{"compound": "a-InGaZnO4", "system": "O atom (bonded to 3 In; to 4 In without the defect; 2.45 Å from the defect) at an O vacancy holding one H (charge -1; as H on metal; the missing O was bonded to 3 In and 1 Zn; nearest metals In at 2.1 Å, Zn at 2.3 Å, In at 2.5 Å, In at 2.8 Å and Ga at 3.0 Å)", "method": "HSE06 on r2SCAN geometries", "remark": "such values missed their lab check; a learned potential made the glass; it may ionize in a larger cell; metals trap two of the electrons, and in HSE06 such forms are almost never as stable as charge +1; includes a lasting rearrangement of the glass", "¹⁷O C_Q [MHz]": 6.51}
{"compound": "c-indium oxide", "system": "Na_In, 1 × 10²⁰ cm⁻³ neutral defects on C2 indium sites", "method": "r2SCAN + T-matrix and Boltzmann transport", "remark": "this method missed its lab check", "defect contribution to the mean phonon scattering rate at 0.5 THz [ns⁻¹]": 0.11, "defect contribution to the mean phonon scattering rate at 1 THz [ns⁻¹]": 1.9, "defect contribution to the mean phonon scattering rate at 1.5 THz [ns⁻¹]": 11, "defect contribution to the mean phonon scattering rate at 2 THz [ns⁻¹]": 42, "defect contribution to the mean phonon scattering rate at 3 THz [ns⁻¹]": 69, "defect contribution to the mean phonon scattering rate at 4 THz [ns⁻¹]": 91}
{"compound": "amorphous gallium-zinc oxide (1:1 Ga:Zn)", "system": "O atom (bonded to 1 Ga and 3 Zn; 3.98 Å from the defect) at an O vacancy holding one H (charge +1; as H on metal; the missing O was bonded to 1 Ga and 3 Zn; nearest metals Zn at 1.7 Å, Zn at 1.8 Å, Zn at 2.6 Å, Ga at 3.2 Å and Ga at 3.2 Å)", "method": "DFT (r2SCAN)", "remark": "such values missed their lab check; a learned potential made the glass; includes a lasting rearrangement of the glass", "¹⁷O C_Q [MHz]": 2.27, "electric-field-gradient (EFG) asymmetry η": 0.28}
{"compound": "bare (0001) face of ruthenium", "system": "reaction Hf(NMe2)4 → C8H23HfN4* + H* (by C-H scission; Hf(NMe2)4 = tetrakis(dimethylamido)hafnium) at a full inhibitor layer of hexamethyldisilazane (bound by SiMe3(NHSiMe3) → Si2C6H18N* + ½ H2; 1.9 per nm²), less one molecule per cell,, cell footprint 1.57 nm², gas pressure set to 10 Pa", "method": "transition-state theory on r2SCAN+rVV10", "remark": "not checked against measurements; other bonds change too; with estimated vibrations", "log10 of net reaction events per site per second at 150 °C, disregarding competing reactions": 4.1, "log10 of net reaction events per site per second at 250 °C, disregarding competing reactions": 4.1, "log10 of net reaction events per site per second at 350 °C, disregarding competing reactions": 4.0}
{"compound": "CH3 on S's site in free-standing monolayer 2H-MoS2", "method": "r2SCAN+rVV10", "remark": "the same atoms are lower as another defect; not checked against measurements", "formation energy when neutral (from graphite, H2 gas and α-S) [eV]": 2.97}
{"compound": "single O2 molecule in an interstitial position in amorphous 3:1 In-Ga oxide", "system": "at a site beside a void where it rests at charge 0 as a triplet O2 molecule, with O bonded to In at 2.64 Å, and O bonded to In at 2.51 Å, In at 2.51 Å, Fermi level at the conduction band minimum, against O2 gas", "method": "HISS", "remark": "a learned potential made the glass; not checked against measurements, and a related check on crystals missed; without dispersion; one site in one model", "energy required to form the defect in charge state 0 [eV]": 1.43}
{"compound": "diamond cubic silicon", "system": "Cu_Si, charge 0, spin 1/2, about Cs symmetry, nucleus: Si with 1 Cu at 2.28 Å and 3 Si at 2.32 to 2.37 Å, 3.8 Å from the atom with the most spin", "method": "DD-PBE0 on HSE06 geometries", "remark": "not the lowest state that a search found; not HSE06's ground state; may be spin-contaminated; sensitive to the k-mesh", "atomic spin population (Voronoi partitioning) [electrons]": 0.061}
{"compound": "free-standing (011) slab of polar orthorhombic (Pca21) HfO2 with 8 cation layers", "system": "bulk P ∥ c, 1×2 cell, 1 × [OH⁻(ads) on the +P face, H⁺(ads) on the −P face] per 74 Å² cell", "method": "LDA on r2SCAN+rVV10 geometries", "remark": "not checked against measurements; sensitive to the arrangement of H", "vacuum level difference between the polar faces (positive minus negative) [eV]": -0.50}
{"compound": "amorphous SiO2 with 4.1 OH per nm²", "system": "reaction OH* + EtSH → SEt* + H2O (EtSH = ethanethiol), 1.45 nm² cell, gas at 10 Pa", "method": "transition-state theory on r2SCAN+rVV10", "remark": "this method missed its lab check on sticking probabilities; one patch of a glass that a learned potential made; the slab has a lower form", "Arrhenius activation energy E_a with the adsorbed state as initial state, T = 250 °C [eV]": 1.77, "log10 of the forward prefactor in s⁻¹ at 250 °C, with the adsorbed state as the initial state": 11.4, "lg(k/s⁻¹) for the reaction starting from the adsorbed state, 250 °C": -5.6, "base-10 logarithm of the reverse rate coefficient in s⁻¹ at 250 °C": 6.2, "lg of the reactive collision probability at the surface at 250 °C": -15.1}
{"compound": "amorphous phase of In-Ga-Zn-O with 3:1:2 cation stoichiometry", "system": "In atom (neighbours O at 2.05, 2.15, 2.16 and 2.30 Å; H at 1.85 Å; nearest metal In at 3.22 Å; 1.85 Å from the defect) at an O vacancy holding two H (charge 0; as two H on metals; the missing O was bonded to 2 In, 1 Ga and 1 Zn; nearest metals In at 2.1 Å, In at 2.1 Å, Ga at 2.3 Å, Zn at 2.8 Å and Ga at 3.3 Å)", "method": "HSE06 ΔSCF on r2SCAN geometries", "remark": "not checked against measurements; a learned potential made the glass; includes a lasting rearrangement of the glass", "In 3d core-level binding energy shift relative to the In average in the defect-free film [eV]": 0.11}
{"compound": "interstitial H in amorphous In-Zn oxide (In:Zn = 1:2)", "system": "156-atom sample no. 7", "method": "r2SCAN + transition-state theory", "remark": "a learned potential made the glass; not checked against measurements", "D(H⁺)/D(D⁺) at 100 °C": 5.6, "D(H⁺)/D(D⁺) at 200 °C": 3.2, "D(H⁺)/D(D⁺) at 300 °C": 2.5, "D(H⁺)/D(D⁺) at 400 °C": 2.0}
{"compound": "amorphous phase of In-Ga-Zn-O with 10:1:1 cation stoichiometry", "system": "O atom (neighbours Zn at 1.98 Å (which has 5 O), In at 2.19 Å (5 O), In at 2.24 Å (6 O), In at 2.37 Å (6 O); 2.38 Å from the defect) at an O vacancy (charge +2; the missing O was bonded to 2 In and 1 Zn; nearest metals In at 2.1 Å, Zn at 2.2 Å, In at 2.6 Å, In at 3.3 Å and In at 3.4 Å), smeared by 1 eV, energy axis anchored to the peak position measured for ZnO", "method": "r2SCAN with a full core hole", "remark": "not checked against measurements; a learned potential made the glass", "O K-edge absorption cross section at the 1st of 3 peaks [Mb]": 0.96, "absolute height of the 2nd of 3 peaks in the oxygen K-edge absorption spectrum [Mb]": 0.84, "O K-edge XAS peak height (absolute cross section, 3rd of 3 peaks) [Mb]": 0.47}
{"compound": "w-GaN", "system": "(0001) layer under equibiaxial strain of +2%, domain-wall-free polarity inversion through the h-BN-like layered structure", "method": "r2SCAN+rVV10", "remark": "this method missed its lab check; real films switch at far lower fields", "intrinsic coercive field from max. dE/dP along the path, forward switching [MV/cm]": 39.2, "backward-switching intrinsic E_c, from the steepest gradient of the energy–polarization path [MV/cm]": 39.2}
{"compound": "the reaction SiN* → N* + Si* on Al-terminated θ-CuAl2(001)", "method": "r2SCAN+rVV10//rev-vdW-DF2", "remark": "the same calculation in rev-vdW-DF2 missed its lab check; the saddle has no imaginary mode on a rigid slab", "forward activation barrier from the adsorbed reactant [eV]": 0.48}
{"compound": "isolated system of one neutral titanium atom and one neutral germanium atom", "system": "in the lowest electronic state located", "method": "scalar-relativistic r2SCAN", "gap from the lowest to the next electron configuration found with the atoms 0.8 Å apart [eV]": 0.01, "gap from the lowest to the next electron configuration found with the atoms 0.9 Å apart [eV]": 0.99, "gap from the lowest to the next electron configuration found with the atoms 1 Å apart [eV]": 0.90, "gap from the lowest to the next electron configuration found with the atoms 1.1 Å apart [eV]": 0.56, "gap from the lowest to the next electron configuration found with the atoms 1.2 Å apart [eV]": 0.19, "gap from the lowest to the next electron configuration found with the atoms 1.3 Å apart [eV]": 0.40}
{"compound": "Hf–Hf pair (neutral atoms, isolated)", "system": "collision treated classically, repulsive wall only, lowest state found, as a function of relative translational energy", "method": "scalar-relativistic PBE0", "remark": "not checked against measurements", "diffusion cross-section Q⁽¹⁾ at E = 100 eV [Å²]": 5.06, "diffusion cross-section Q⁽¹⁾ at E = 300 eV [Å²]": 3.39, "diffusion cross-section Q⁽¹⁾ at E = 1000 eV [Å²]": 2.06, "diffusion cross-section Q⁽¹⁾ at E = 3000 eV [Å²]": 1.23}